Calculated properties

compound & space group & case & theory & remark & result \\
\hline
half-OH, half-H terminated Si(100)-(2×1) surface (one of each per dimer, every OH on the same side of the row) & - & etch step (*Si)2(*SiH)Si(OH) + H2O(g) + H2O(g) → (*Si)(*SiH)Si(OH)2 + *SiH + H2O(g) (H2O breaking the Si-Si back bond, with a second H2O as the proton's relay), 1.18 nm² cell & transition-state theory on rev-vdW-DF2//r²SCAN+rVV10 & r2SCAN+rVV10 missed its lab check on barriers; a higher saddle may lie on the way & log10 of the rate constant of crossing the barrier in s⁻¹ (from the adsorbed state, 25 °C) -14.7; log10 of the rate constant of crossing the barrier in s⁻¹ (from the adsorbed state, 250 °C) -3.4; log10 of the rate constant of crossing the barrier in s⁻¹ (from the adsorbed state, 600 °C) 2.6 \\
amorphous InGaZnO4 of low density (4.75 g/cm³) & - & In atom (neighbours O at 2.09, 2.09, 2.12, 2.13 and 2.23 Å; nearest metal Ga at 2.98 Å; 2.83 Å from the defect) at interstitial H (charge 0; as H on metal; nearest metals Zn at 1.7 Å, In at 2.6 Å, In at 2.8 Å, In at 3.0 Å and Ga at 3.2 Å) & DFT (r2SCAN) & a learned potential made the glass; the structure isn't a minimum in HSE06; this form is never the stable one in HSE06 & net s spin on the atom (in its PAW sphere) -0.002 electrons; net p spin on the atom (in its PAW sphere) -0.002 electrons; net d spin on the atom (in its PAW sphere) 0.000 electrons \\
zinc blende indium(III) arsenide & F-43m & As vacancy, charge +1, no free-carrier scattering, 1e20 defects/cm³, 300 K, relaxation-time approximation & r²SCAN + T-matrix and Boltzmann transport & this method missed its lab check on dopants that give free carriers; the defect's scattering is probably a little low; the host's gap nearly or wholly closes in this functional; a lower structure may have been missed; this charge state may not be the stable one & phonon frequency (below which 50% of the heat is carried) 0.71 THz; phonon mean free path (below which 50% of the heat is carried) 310 nm \\
m-zirconium dioxide & - & O-site vacancy neighboring a Zr-site vacancy, charge -3, spin 1/2, on the O site with 3 Zr at a mean 2.09 Å, about C1 symmetry, nucleus: Zr with 7 O at 2.06 to 2.28 Å, 3.39 Å from the atom with the most spin & DD-PBE0 on HSE06 geometries & hardly checked against measurements for such a metal; much of the isotropic part may be the PAW potential's error; the isotropic part is numerically unsure by about 3 MHz; the orbital term is left out, and may be large; the isotropic part lacks core polarization & isotropic ⁹¹Zr hyperfine coupling a -9.86 MHz \\
amorphous In-Ga-Zn-O (In:Ga:Zn = 1:3:6) & - & Zn atom (bonded to 4 O; to 6 O without the defect; 3.92 Å from the defect) at an O vacancy (charge 0; the missing O was bonded to 1 Ga and 3 Zn; nearest metals Zn at 1.5 Å, Zn at 1.6 Å, Zn at 1.9 Å, Ga at 2.6 Å and Zn at 3.1 Å) & DFT (r2SCAN) & not checked against measurements; a learned potential made the glass; includes a lasting rearrangement of the glass; with the core hole its sign may differ & initial-state Zn 1s binding-energy shift (relative to its element's mean in the defect-free film) 0.00 eV; initial-state Zn 1s binding-energy shift (relative to the same atom without the defect) 0.22 eV \\
*C6H6 + *O → *cyclo[CCHCHCHCHCH] + *OH on the (211) facet of Ir & - & - & RPBE//rev-vdW-DF2 & - & activation barrier from the separately adsorbed reactants 2.15 eV \\
a-In-Zn-O (cation ratio In:Zn = 1:1) & - & O atom (neighbours In at 2.15 Å (which has 5 O), In at 2.21 Å (6 O), In at 2.26 Å (6 O), In at 2.45 Å (5 O)), defect-free, quenched sample 2, 1 eV broadening, energy scale calibrated to ZnO's measured peak & r²SCAN with a full core hole & such values missed their lab check; a learned potential made the glass & onset of the O K-edge absorption (where the cross-section reaches 0.25 Mb) 531.24 eV; centroid of the O K-edge absorption (over 528 to 548 eV) 537.84 eV; peak energy of the O K-edge absorption (1st of 2 peaks) 533.0 eV; peak energy of the O K-edge absorption (2nd of 2 peaks) 537.6 eV \\
amorphous HfO2 surface with an OH density of 6.7 nm⁻² & - & reaction [C4H10N]* + HfCl4 → Cl* + [C4H10N]HfCl3 at a full inhibitor layer of butylamine (bound by BuNH2 + OH* → C4H10N* + H2O; 4.2 per nm²), less one molecule per cell,, 1.19 nm² cell, gas at 10 Pa & transition-state theory on ωB97M-V//r²SCAN+rVV10 & not checked against measurements; from a constrained structure, not a true saddle; one patch of a glass that a learned potential made; the constraint may raise the top; the products lie above the transition state; with estimated vibrations & log10 of the rate constant of the reaction from the adsorbed state in s⁻¹ (250 °C) 2.4 \\
4-atom In cluster on α-cristobalite SiO2(101) at 4.9 F nm⁻² & - & lowest form found, unreacted with the surface & rev-vdW-DF2 & the same calculation in r2SCAN+rVV10 missed its lab check; rests on an intact structure that is metastable against reacting with the surface & energy to detach one atom as an isolated adatom 1.76 eV \\
dication [In(C2H3N3)(OH)(H2O)4]²⁺ in water & - & octahedral, singlet, ligand bound by 1 ring N, protonated at ring N; ligand, in any protonation state: 1,2,4-triazole & B3LYP-D4/C-PCM with no outer waters & - & bond length from In to the ligand's ring N 2.231 Å; bond length from In to hydroxide 2.048 Å; bond length from In to water 2.259 Å \\
wurtzite gallium(III) nitride & - & averaged over directions & PBEsol (partly with r²SCAN force constants) + Boltzmann transport (3- and 4-phonon and isotope scattering) & only informally compared with measurements & lattice thermal conductivity at 300 K (free paths limited by boundaries to 20 nm) 20.6 W/(m K); lattice thermal conductivity at 300 K (free paths limited by boundaries to 100 nm) 58.6 W/(m K); lattice thermal conductivity at 300 K (free paths limited by boundaries to 1000 nm) 138 W/(m K) \\
Ga2O3 in the amorphous state & - & Ga atom (bonded to 4 O; 3.88 Å from the defect) at interstitial H (charge -1; as a hydroxyl; nearest metals Ga at 2.2 Å, Ga at 2.7 Å, Ga at 3.0 Å, Ga at 3.2 Å and Ga at 3.3 Å) & DFT (r2SCAN) & such values missed their lab check; a learned potential made the glass; metals trap two of the electrons, and in HSE06 such forms are almost never as stable as charge +1; includes a lasting rearrangement of the glass & quadrupole coupling C_Q of ⁷¹Ga 14.3 MHz; field-gradient asymmetry η 0.51 \\
BN & F-43m & vacancy of N next to interstitial H, charge 0, atom: N with 4 B at 1.55 to 1.59 Å, 2.5 Å from the defect & HSE06 ΔSCF on r²SCAN geometries & such values missed their lab check & core-level N 1s binding-energy shift (relative to the perfect crystal) 0.07 eV \\
amorphous In-Ga oxide (In:Ga = 1:1) & - & O atom (bonded to 1 In and 2 Ga; 1.95 Å from the defect) at interstitial H (charge +1; as a hydroxyl; nearest metals Ga at 2.4 Å, In at 2.7 Å, Ga at 3.0 Å, Ga at 3.0 Å and In at 3.1 Å) & DFT (r2SCAN) & not checked against measurements; a learned potential made the glass; without the cell's charged background, about 0.2 eV higher per unit of positive charge; with the core hole its sign may differ & initial-state O 1s binding-energy shift (relative to its element's mean in the defect-free film) 0.36 eV; initial-state O 1s binding-energy shift (relative to the same atom without the defect) 0.26 eV \\
free pair of neutral nickel and selenium atoms & - & lowest electronic state found, head-on collision, by centre-of-mass energy & scalar-relativistic MP2 & not checked against measurements; less sure, as one determinant describes the pair poorly & distance of closest approach (at 1 eV) 1.628 Å \\
the gas-phase reaction Si(NMe2)3(OMe) → SiH(NMe2)3 + HCHO & - & - & r²SCAN-D4//PBE0-D3(BJ) & not checked against measurements & activation enthalpy at 298 K (one step) 293.6 kJ/mol \\
antipolar o-HfO2 (Pbca) with 12.5% of cation sites occupied by La and 6.25% by Mo & - & stress-free, one quasi-random Hf26La4Mo2O64 cell & DFT-PBEsol & not checked against measurements & shortest edge of the pseudocubic cell 5.078 Å; middle edge of the pseudocubic cell 5.120 Å; longest edge of the pseudocubic cell 5.280 Å \\
Ni at the coincidence interface of Rh(111) with Ti-terminated TiN(111) & - & one solute atom per 1.00 nm², matched at 16:13 surface cells, rotated by 13.9°, TiN strained by -0.4% and -0.4% & DFT (r2SCAN) & not checked against measurements; an idealized interface, with no sites tried inside the TiN & segregation energy from a substitutional site in bulk Rh (negative if bound) (most stable site) -0.12 eV \\
rock salt AlN with Hf on 4.17% of the cation sites and C on 4.17% of the anion sites & - & stress-free, one quasi-random Al46Hf2C2N46 cell & DFT (LDA) & the same calculation in r2SCAN+rVV10 missed its lab check & energy relative to the wurtzite phase 194.9 meV per formula unit \\
Ta & Im-3m & randomly placed interstitial O atoms, 3.0 per 100 lattice sites & DFT-PBEsol & - & shortest distance from O to the nearest O 3.12 Å; shortest distance from O to the nearest Ta 2.00 Å; shortest distance from Ta to the nearest Ta 2.61 Å \\
out-diffusion of oxygen at the C54-TiSi2(111) surface with Si termination & - & axes a < b < c, 1.5 O atoms/nm², from its most stable site up to 2.15 Å deep to that on the surface & r²SCAN+rVV10 on rescaled rev-vdW-DF2 geometries & not checked against measurements; the clean surface is partly reconstructed & overall barrier (without zero-point energy) 0.16 eV \\
the gas-phase dissociation YO → Y + O & - & - & B2GP-PLYP-D3(BJ)//ωB97X-D3(BJ) & not checked against measurements; an atom's spin-orbit lowering may be too small & bond dissociation energy at 0 K 7.22 eV \\
Lu2 Ni1 Sn6 & Cmmm & r2SCAN structure, axes a < c < b & DFT-PBEsol & - & ballistic conductance per area (across the (001) plane) 0.444 ×10¹⁵ S/m²; ballistic conductance per area (across the (100) plane) 0.524 ×10¹⁵ S/m²; ballistic conductance per area (across the (010) plane) 0.246 ×10¹⁵ S/m²; ballistic conductance per area (across the (110) plane) 0.518 ×10¹⁵ S/m²; ballistic conductance per area (across the (101) plane) 0.471 ×10¹⁵ S/m²; ballistic conductance per area (across the (011) plane) 0.440 ×10¹⁵ S/m² \\
a Si dangling bond (backed by three Si) near the interface of SiO2 on Si0.75Ge0.25(001) strained to Si & - & 0.8 Å into the Si0.75Ge0.25 from interface 2, total charge 0, reaction: Si• + H2O → Si-OH + H & r²SCAN + harmonic transition-state theory & one path at one site in one model; the bonds that change differ from those named; the released atom ends up bonded, not free; only H's modes are counted; no tunnelling; not checked against measurements & kinetic isotope effect on the reverse rate, hydrogen over deuterium (at 125 °C) 2.1; kinetic isotope effect on the reverse rate, hydrogen over deuterium (at 400 °C) 1.7 \\